Simulation summary

compound; space group; system; theory; result
O₄TiV; No. 119; +3.6% equibiaxial strain in (001), other strain components zero; PET-OMat-S (machine-learned potential); "E(ε) − E(0) 35.75 meV atom⁻¹; average in-plane stress (σ_xx + σ_yy)/2 (tensile > 0) 12.40 GPa"
IrPtSi₂; No. 11; +1.5% equibiaxial strain in (010), other strain components zero; PBEsol; "electronic density of states near the Fermi level (within about 0.2 eV) 0.141 states/eV per atom; E(ε) − E(0) 10.29 meV atom⁻¹; average in-plane stress (σ_xx + σ_yy)/2 (tensile > 0) 7.340 GPa"
SSeW; -; 2D slab, -1% in-plane biaxial strain; PBEsol; theoretical band-gap energy 1.75 eV
MoN₇W₆; No. 187; +1% biaxial strain parallel to (112̄0); PBEsol; average volume per atom 10.2 Å^3/atom